First-principles data

Within r2SCAN+U+rVV10, Ni(HNO<sub>3</sub>)(NO<sub>3</sub>)<sub>2</sub> (space group P1) (remark: the magnetic order is undecided) is found to have a total magnetic moment per atom of 0.1 μB per atom.